HSE run on α-Al2O3 (R-3c), substitutional lanthanum impurity at the aluminum site (LaAl), charge +1, spin 1/2, about C1 symmetry, nucleus: Al with 6 O at 1.78 to 2.22 Å, 2.22 Å from the atom with the most spin (remark: the isotropic part lacks core polarization) finished: smallest-magnitude principal component of A(²⁷Al) = -20.0 MHz, principal ²⁷Al hyperfine coupling of second-largest magnitude = -20.8 MHz, largest-magnitude principal value of the ²⁷Al hyperfine tensor = -21.5 MHz